{"compound": "Ta19VMo12", "space_group": "I4mm", "method": "MS-PBEl", "DOS within ~0.4 eV of EF [states/eV per atom]": 0.890}
{"compound": "Y5Au2Sb", "space_group": "I4/mcm", "system": "In atom occupying an Au lattice site, 1 of 8 replaced", "method": "optB88-vdW", "DOS within ~0.4 eV of EF [states/eV per atom]": 0.887}
{"compound": "AuZn4Ga", "space_group": "P4/mmm", "system": "Ge atom occupying a Ga lattice site, 1 of 4 replaced", "method": "WC", "DOS within ~0.4 eV of EF [states/eV per atom]": 0.215}
{"compound": "SrNi2Sb2", "space_group": "P4/nmm", "system": "neutral Ni vacancy (4-fold site), periodic cell with 30 atoms", "method": "PBEsol", "DOS within ~0.4 eV of EF [states/eV per atom]": 0.578}
{"compound": "ZrMo3S8", "space_group": "Imm2", "system": "P atom occupying a S lattice site (site 2 of 4), 1 of 16 replaced", "method": "HSE06+D3(BJ)", "DOS within ~0.4 eV of EF [states/eV per atom]": 0.222}
{"compound": "HfZrTa2Te8", "space_group": "P-3m1", "system": "neutral Te self-interstitial, periodic cell with 36 atoms", "method": "vdW-DF", "remark": "doubtful: the cells may differ in a second way, such as a distortion that only some of them made, so their differences needn't come from the stated change", "DOS within ~0.4 eV of EF [states/eV per atom]": 0.434}
{"compound": "V3PtN", "space_group": "Pm-3m", "system": "H substituting for N, 1 in 7", "method": "rMS-RPBEl", "DOS within ~0.4 eV of EF [states/eV per atom]": 0.866}
{"compound": "Fe2CoPt7Ni4", "space_group": "P4mm", "system": "Cu substituting for Ni (site 3 of 4), 12.5% Cu", "method": "PBEsol", "DOS within ~0.4 eV of EF [states/eV per atom]": 1.218, "spin polarization ratio near the Fermi energy [%]": -32.53, "net spin magnetization integrated over the cell [μ_B]": 24.36, "largest on-site spin moment [μ_B]": 2.914}
{"compound": "TiAl3Ir4Co16", "space_group": "P-43m", "method": "revTPSS", "remark": "doubtful", "DOS within ~0.4 eV of EF [states/eV per atom]": 1.108, "spin polarization ratio near the Fermi energy [%]": -62.17, "largest on-site spin moment [μ_B]": 1.606}
{"compound": "Sr3Mg2", "space_group": "P4/mmm", "system": "neutral Sr vacancy (site 1 of 4), periodic cell with 40 atoms", "method": "PBEsol", "DOS within ~0.4 eV of EF [states/eV per atom]": 1.038}
{"compound": "Ti2ZnAl", "space_group": "P4/mmm", "system": "neutral interstitial C, periodic cell with 32 atoms", "method": "HSE06", "DOS within ~0.4 eV of EF [states/eV per atom]": 0.612}
{"compound": "FePd5Sb", "space_group": "P4/mmm", "system": "Os atom occupying a Fe lattice site, 1 of 4 replaced", "method": "PBEsol", "DOS within ~0.4 eV of EF [states/eV per atom]": 0.676, "spin polarization ratio near the Fermi energy [%]": -13.51, "largest on-site spin moment [μ_B]": 3.418}
{"compound": "AgAl4", "space_group": "I4/m", "method": "optB88-vdW", "DOS within ~0.4 eV of EF [states/eV per atom]": 0.363}
{"compound": "ordered Sn0.4375Si0.0625Ge0.5", "space_group": "Cm", "method": "LDA", "DOS within ~0.4 eV of EF [states/eV per atom]": 0.124}
{"compound": "In6GaBi", "space_group": "P4/mmm", "system": "Pb substituting for In (next to 4 Ga and 8 In), 1 in 24", "method": "HSE06", "DOS within ~0.4 eV of EF [states/eV per atom]": 0.427}
{"compound": "NbIrCo4", "space_group": "F-43m", "system": "neutral Nb vacancy, periodic cell with 24 atoms", "method": "r2SCAN+rVV10", "DOS within ~0.4 eV of EF [states/eV per atom]": 0.923, "spin polarization ratio near the Fermi energy [%]": -49.42, "net spin magnetization integrated over the cell [μ_B]": 30.72, "largest on-site spin moment [μ_B]": 1.989}
{"compound": "Y5Sn3", "space_group": "P6_3/mcm", "method": "PBEsol", "DOS within ~0.4 eV of EF [states/eV per atom]": 0.702}
{"compound": "L21 MnCo2Ge", "system": "As atom occupying a Mn lattice site, x_As = 12.5%", "method": "BLYP", "DOS within ~0.4 eV of EF [states/eV per atom]": 0.413, "spin polarization ratio near the Fermi energy [%]": 42.08, "net spin magnetization integrated over the cell [μ_B]": 38.06, "largest on-site spin moment [μ_B]": 3.102}
{"compound": "Zr2PdAu", "space_group": "P4/mmm", "system": "Cu atom occupying an Au lattice site, 1 of 8 replaced", "method": "HSE06", "DOS within ~0.4 eV of EF [states/eV per atom]": 0.839}
{"compound": "uranium nitride chloride", "space_group": "P4/nmm", "method": "MVS", "remark": "doubtful", "DOS within ~0.4 eV of EF [states/eV per atom]": 0.542, "spin polarization ratio near the Fermi energy [%]": 99.90}
{"compound": "Zr5Si2As", "space_group": "Fmmm", "system": "Nb atom occupying a Zr lattice site (4-fold site), 1 of 20 replaced", "method": "HSE06", "DOS within ~0.4 eV of EF [states/eV per atom]": 0.611}
{"compound": "Ta10Ge7", "space_group": "P-31m", "method": "HSE06", "DOS within ~0.4 eV of EF [states/eV per atom]": 0.375}
{"compound": "Fe3Pt2Ni5", "space_group": "P4/mmm", "system": "Al atom occupying a Ni lattice site (site 2 of 3), x_Al = 20%", "method": "PBEsol", "DOS within ~0.4 eV of EF [states/eV per atom]": 0.983, "spin polarization ratio near the Fermi energy [%]": -44.80, "net spin magnetization integrated over the cell [μ_B]": 10.39, "largest on-site spin moment [μ_B]": 2.760}
{"compound": "La2Ir3NiP4", "space_group": "P-4m2", "system": "neutral antisite P on the Ni sublattice, periodic cell with 40 atoms", "method": "HSE06", "DOS within ~0.4 eV of EF [states/eV per atom]": 0.305}
{"compound": "YFeAl4", "space_group": "Pmma", "method": "PBEsol", "DOS within ~0.4 eV of EF [states/eV per atom]": 0.515}
{"compound": "C11b Cr2Al", "space_group": "I4/mmm", "system": "Rh atom occupying a Cr lattice site, 1 of 18 replaced", "method": "HSE06", "DOS within ~0.4 eV of EF [states/eV per atom]": 0.432}
{"compound": "HfGaAl2", "space_group": "I4/mmm", "method": "PBEsol", "DOS within ~0.4 eV of EF [states/eV per atom]": 0.306}
{"compound": "Ni8Zr7Ti", "space_group": "I4/mmm", "method": "r2SCAN", "DOS within ~0.4 eV of EF [states/eV per atom]": 0.907, "spin polarization ratio near the Fermi energy [%]": 5.28, "largest on-site spin moment [μ_B]": 1.303, "enthalpy of mixing ΔH_mix from the I4/mmm end members NiTi and NiZr [meV/atom]": 2.809}
{"compound": "Pd25Ge9", "space_group": "P-3", "system": "Si substituting for Ge (8-fold site), 1 in 9", "method": "r2SCAN+rVV10", "DOS within ~0.4 eV of EF [states/eV per atom]": 0.405}
{"compound": "Zr3AlN", "space_group": "Cmcm", "system": "W substituting for Zr (15-fold site), 1 in 18", "method": "PBEsol", "DOS within ~0.4 eV of EF [states/eV per atom]": 0.569}
{"compound": "CaGa4", "space_group": "P-1", "system": "neutral Ga vacancy (site 1 of 2), periodic cell with 25 atoms", "method": "r2SCAN", "DOS within ~0.4 eV of EF [states/eV per atom]": 0.250}
{"compound": "Ca4Au3Sb", "space_group": "I4/mmm", "system": "neutral Au vacancy (14-fold site), 32-atom cell", "method": "PBEsol", "remark": "doubtful", "DOS within ~0.4 eV of EF [states/eV per atom]": 0.482}